Calculated properties

amorphous In-Ga-Zn oxide (In:Ga:Zn = 10:1:1), In atom (bonded to 5 O; 3.21 Å from the defect) at interstitial H (charge +1; as a hydroxyl; nearest metals In at 2.6 Å, In at 2.7 Å, In at 2.8 Å, Ga at 3.0 Å and In at 3.2 Å) | HSE06 on r²SCAN geometries (remark: such values missed their lab check, which had only other elements; a learned potential made the glass) | ¹¹⁵In nuclear quadrupole coupling constant (C_Q): -147 MHz
hydrogen-passivated Si0.5Ge0.5(100)-(2×1) surface with a single H on every dimer atom, reaction Ge-H* + SiHCl3 → Ge-Cl* + SiH2Cl2, cell footprint 1.22 nm², gas pressure set to 10 Pa | transition-state theory on HSE06-D3(BJ)//r²SCAN+rVV10 (remark: r2SCAN+rVV10 missed its lab check on sticking probabilities; one random arrangement of the alloy) | log10 of the net turnover frequency in s⁻¹ at 150 °C, neglecting competing reactions: -11.4 | log10 of the net turnover frequency in s⁻¹ at 250 °C, neglecting competing reactions: -9.1 | log10 of the net turnover frequency in s⁻¹ at 350 °C, neglecting competing reactions: -7.6 | log10 of the net turnover frequency in s⁻¹ at 450 °C, neglecting competing reactions: -6.4
beta-Ga2O3, Be replacing Ga, lowest-energy configuration for each charge state | HSE (remark: the supercell may bias an open shell's anisotropy; not checked against measurements) | change in defect formation energy at -1.5% volumetric strain under hydrostatic deformation, charge state 0: -112 meV | change in defect formation energy at +1.5% volumetric strain under hydrostatic deformation, charge state 0: 102 meV | change in defect formation energy at -2% biaxial strain in the (001) plane for charge state 0: -286 meV | change in defect formation energy at +2% biaxial strain in the (001) plane for charge state 0: 259 meV | formation energy relative to the unstrained crystal at -1% strain under [100] uniaxial stress, defect charge 0: -27 meV | formation energy relative to the unstrained crystal at +1% strain under [100] uniaxial stress, defect charge 0: 26 meV
diamond cubic Si in Fd-3m, Re on a lattice site, charge +1, spin 1, about Td symmetry, nucleus: Si with 4 Si at 2.35 to 2.36 Å, 4.54 Å from the atom with the most spin, mean of 12 alike | PBEsol on HSE06 geometries (remark: another electronic state than HSE06's; not a gapped ground state in this method) | atomic spin population (Voronoi partitioning): 0.007 electrons
a 5-atom Ni cluster on bare β-Mo2N(001), lowest form found, unreacted with the surface | GGA-PBEsol (remark: the same calculation in r2SCAN+rVV10 missed its lab check; rests on an intact structure that is metastable against reacting with the surface; the flat form isn't level) | fragmentation energy, N → 3 + 2 atoms, both fragments adsorbed: 0.41 eV
wurtzite GaN alloyed with Zn and Ta at 33.3% and 16.7% of the cation sites, respectively, fully relaxed, single Ga24Zn16Ta8N48 SQS | r²SCAN+rVV10 | cell volume normalised by the number of cation sites: 23.94 Å³ | ratio of lattice constants c/a: 1.598 | ⟨u⟩: 0.3813
the transition state of the gas-phase protolysis TaI5 + N2H4 → Ta(NH2NH)I4 + HI, singlet path, step 1 of 2 | ωB97X-D3(BJ) | magnitude of ν_imag: 45 cm^-1 | r(I–H) for the extra bond linking the two reactants: 2.39 angstrom | Mayer bond order of the additional I–H bond between the two reactants: 0.21 | sum of Hirshfeld charges on the atoms of the first reactant: -0.36 e
a Ge dangling bond (backed by two O and one Ge) near the interface of GeO2 on Ge(001) (model 2), 1.1 Å into the amorphous GeO2 from interface 1, total charge 0, reaction: Ge• + HF → Ge-F + H | r²SCAN (remark: one path at one site in one model; an end point may not be fully relaxed; the path dips below its start; not checked against measurements) | ΔE_IS vs. DB⁰ + HF(g): -0.25 eV
α-cristobalite SiO2(101) with a single-silanol density of 4.9 × 10^14 cm⁻², etch step (*CH2)2(*O)SiF + H2O(g) → (*CH2)(*O)SiF(OH) + *CH3 (H2O breaking the Si-C back bond; CH2 in place of two of the site's O neighbours), surface area of 1.63 nm² per cell | r²SCAN+rVV10 | ΔZPE of activation from the adsorbed state: -0.12 eV | zero-point energy correction to the transition-state energy, relative to the separated reactants: -0.01 eV | ZPE correction to the adsorption energy before reaction: 0.11 eV | reaction ZPE change, ΔZPE_rxn (product minus separated reactants): 0.11 eV
hydrolytic cleavage of the Si-C bond in aqueous SiF3-CH3 (a cluster representing a low-k OSG dielectric), microsolvated by 3 additional waters, in pure water, associative channel, not the lowest located | r²SCAN-D4/SMD//B3LYP-D4 (remark: this method missed its lab check) | effective activation Gibbs energy at 25 °C (maximum rise above the lowest preceding minimum, reactants included): 133.4 kJ/mol
TiN(111) with a full monolayer of O at the next-layer N lattice sites and 1/3 ML H bonded to O, reaction O-H* + Mo(cht)(CO)3 → O-Mo(CO)3(cht·H)* (Mo(cht)(CO)3 = tricarbonyl(cycloheptatriene)molybdenum), A = 0.93 nm² per cell | optB88-vdW//r²SCAN+rVV10 (remark: r2SCAN+rVV10 missed its lab check on barriers; a higher saddle may lie on the way; a lower path may exist; crowded by its periodic images) | activation energy E_a referenced to the adsorbed state: 1.36 eV | transition-state energy referenced to the reactants at infinite separation: 0.30 eV
disordered RuO2 layer on Ru(0001), with 3.8 OH per nm² (a model of ruthenium's native oxide), reaction Ru(tmm)(CO)3 → Ru(tmm)(CO)2* + CO (Ru(tmm)(CO)3 = tricarbonyl(trimethylenemethane)ruthenium) at a full inhibitor layer of butanethiol (bound by BuSH + OH* → C4H9S* + H2O; 3.8 per nm²), 1.57 nm² cell | r²SCAN+rVV10 (remark: not checked against measurements; a higher saddle may lie on the way; from a constrained structure, not a true saddle; one patch of a glass that a learned potential made; other bonds change too; the true top may be higher) | transition-state energy referenced to the reactants at infinite separation: 2.73 eV | activation energy E_a referenced to the adsorbed state: 3.37 eV | TS energy on the inhibited surface relative to that on the uninhibited surface, each at its best site: 2.41 eV
amorphous TiN with one Ti atom replaced by Al, mean value over the sites sampled | r²SCAN (remark: a learned potential made the glass) | Bader charge of Al: 2.49 e | Bader volume of Al: 3.9 Å³ | local magnetic moment of Al: 0.0 μ_B | shortest Al–X distance (X = any atom): 1.90 angstrom
amorphous phase of In-Ga-Zn-O with 2:1:2 cation stoichiometry, In atom (bonded to 6 O; 3.63 Å from the defect) at interstitial H (charge -1; as H on metal; nearest metals Ga at 1.6 Å, Ga at 2.1 Å, Zn at 2.9 Å, Ga at 3.2 Å and Ga at 3.2 Å) | HSE06 on r²SCAN geometries (remark: such values missed their lab check, which had only other elements; a learned potential made the glass; usually not the lowest form at this charge) | ¹¹⁵In nuclear quadrupole coupling constant (C_Q): -115 MHz
cleavage of the Ge-H bond in GeH3-H by aqueous F⁻, adduct-free direct pathway, 1 M etchant, 3 added explicit waters | DLPNO-CCSD(T)/CBS//B3LYP-D4 plus ωB97M-V/SMD solvation (remark: this method missed its lab check; the change with temperature is unreliable; ωB97M-V's barriers for Ge and SiGe are far above those from measured etch rates) | common logarithm of the transition-state theory (TST) rate per bond per second in 1 molar etchant at 80 °C: -15.8
freestanding (100)-oriented nonpolar Pbcn Hf0.5Zr0.5O2 thin film with a thickness of 4 cation layers, indices defined for lattice constants 4.9, 5.7, 5.2 Å, hafnium and zirconium occupying alternate planes, nothing adsorbed | r²SCAN+rVV10 (remark: this method missed its lab check) | (d_1,2 − d_bulk)/d_bulk for cation planes numbered from the surface (mean over both sides of the slab): -1.0 % | (d_2,3 − d_bulk)/d_bulk for cation planes numbered from the surface (mean over both sides of the slab): 0.6 %